Simulation summary

evGW0@r2SCAN run on LaYTa₂O₈ in Cm, No. 8, (1+1) SL finished: theoretical electronic band gap = 5.53 eV
SevenNet-0+D3(BJ) (machine-learned potential) run on WMoAsPBr₂ in P3m1, No. 156, (2+2) SL (remark: doubtful: it relaxed to a cell whose proportions differ from the given one's by over 8%) finished: atomic volume = 20.5 Å^3/atom